formula; space group; case; theory; remark; result
Al₃Co₂Sr; P6/mmm, No. 191; -; r2SCAN meta-GGA; doubtful; density of states N(E) averaged over approximately EF ± 0.2 eV 0.656 states/eV per atom
TaW₄; I4/m, No. 87; -; WC; -; density of states N(E) averaged over approximately EF ± 0.2 eV 0.376 states/eV per atom
A15 AuZr₃; Pm3̄n, No. 223; -; rMS-RPBEl; -; density of states N(E) averaged over approximately EF ± 0.2 eV 0.979 states/eV per atom
Na₂SSnTe₂; P3m1, No. 156; with the lattice vectors of Ag₂SnSTe₂; HSE06 hybrid DFT; -; density of states N(E) averaged over approximately EF ± 0.2 eV 0.456 states/eV per atom
ScTiMo4; F-43m; on the lattice of ScHfMo4; GGA-PBEsol; -; "density of states N(E) averaged over approximately EF ± 0.2 eV 0.802 states/eV per atom; Drude plasma energy ħω_p averaged over directions 4.867 eV; ⟨ρλ⟩ (orientational average) 10.06 10⁻¹⁶ Ω m²"
WCu4Al3; P4/mmm; -; GGA-PBEsol; -; density of states N(E) averaged over approximately EF ± 0.2 eV 0.272 states/eV per atom
Cu₂MgTa; P4/mmm, No. 123; with the lattice vectors of MgTaRu₂; r2SCAN meta-GGA; -; "density of states N(E) averaged over approximately EF ± 0.2 eV 0.508 states/eV per atom; average electron speed at the Fermi level 4.721 10⁵ m/s"
Nb3MoRu2; Cmmm; +1.5% biaxial strain in the (001) plane; r2SCAN meta-GGA; -; "density of states N(E) averaged over approximately EF ± 0.2 eV 0.686 states/eV per atom; strain energy Es 9.065 meV/atom; half-trace of the in-plane stress tensor (compression negative) 6.037 GPa"
Au₄LaSn; P6/mmm, No. 191; -; HSEsol; doubtful: the k-mesh, or the interpolation on it, may be too coarse; density of states N(E) averaged over approximately EF ± 0.2 eV 0.409 states/eV per atom
CGe₂SiSn₄; Amm2, No. 38; under uniaxial strain of +1.6% in the [100] direction, other dimensions fixed; WC; -; density of states N(E) averaged over approximately EF ± 0.2 eV 0.220 states/eV per atom
epsilon-dititanium nitride; P4₂/mnm, No. 136; under biaxial strain of -2% in the (110) plane; HSE06 hybrid DFT; -; "density of states N(E) averaged over approximately EF ± 0.2 eV 0.333 states/eV per atom; strain energy Es 16.64 meV/atom; half-trace of the in-plane stress tensor (compression negative) -11.61 GPa"
ZrCuPdAl; F-43m; -; HSE06 hybrid DFT; -; "density of states N(E) averaged over approximately EF ± 0.2 eV 0.281 states/eV per atom; average electron speed at the Fermi level 5.321 10⁵ m/s"
γ′-tetranickel nitride; -; under biaxial strain of -2.4% in the (001) plane, other dimensions fixed; OFR2; -; "density of states N(E) averaged over approximately EF ± 0.2 eV 1.475 states/eV per atom; spin polarization around the Fermi energy -36.85 %; largest single-site spin moment (m_max) 0.637 Bohr magnetons; strain energy Es 21.84 meV/atom; half-trace of the in-plane stress tensor (compression negative) -15.52 GPa"
AlY₂Zn; P4/mmm, No. 123; -; HSE06 hybrid DFT; -; "density of states N(E) averaged over approximately EF ± 0.2 eV 0.463 states/eV per atom; average electron speed at the Fermi level 4.683 10⁵ m/s"
Cu₃Ge; P6₃/mmc, No. 194; -; GGA-PBEsol; -; density of states N(E) averaged over approximately EF ± 0.2 eV 0.279 states/eV per atom
Nb2VRh; P4/mmm; -; DFT-LDA; -; "density of states N(E) averaged over approximately EF ± 0.2 eV 0.908 states/eV per atom; average electron speed at the Fermi level 2.902 10⁵ m/s"
Ga2Al2N3Sb; Amm2; -; GGA-PBEsol; doubtful; density of states N(E) averaged over approximately EF ± 0.2 eV 0.225 states/eV per atom
CuPdSnZn; I4̄m2, No. 119; -; r2SCAN+SOC; -; "density of states N(E) averaged over approximately EF ± 0.2 eV 0.271 states/eV per atom; average electron speed at the Fermi level 8.378 10⁵ m/s"
Mo2Ru; Cmme; -; GAM; -; density of states N(E) averaged over approximately EF ± 0.2 eV 1.136 states/eV per atom
CuYZn; C2/m, No. 12; -; DFT-LDA; -; density of states N(E) averaged over approximately EF ± 0.2 eV 0.686 states/eV per atom
Al₂Cu₂IrNiW₂; P4̄m2, No. 115; with the lattice vectors of Ti₂IrNiCu₂Al₂; r2SCAN meta-GGA; -; density of states N(E) averaged over approximately EF ± 0.2 eV 0.761 states/eV per atom
CdMg₃Zn; Imm2, No. 44; pressurized to 1 GPa; HSE06 hybrid DFT; -; density of states N(E) averaged over approximately EF ± 0.2 eV 0.260 states/eV per atom
TiCuAl2; Imm2; on the lattice of CoCuAl2; GGA-PBEsol; -; "density of states N(E) averaged over approximately EF ± 0.2 eV 0.796 states/eV per atom; average electron speed at the Fermi level 3.532 10⁵ m/s; Drude plasma energy ħω_p averaged over directions 5.055 eV; ⟨ρλ⟩ (orientational average) 7.744 10⁻¹⁶ Ω m²"
Ta4NbW; C2/m; -0.8% biaxial strain in the (010) plane; r2SCAN meta-GGA; -; "density of states N(E) averaged over approximately EF ± 0.2 eV 1.093 states/eV per atom; strain energy Es 2.292 meV/atom; half-trace of the in-plane stress tensor (compression negative) -2.560 GPa"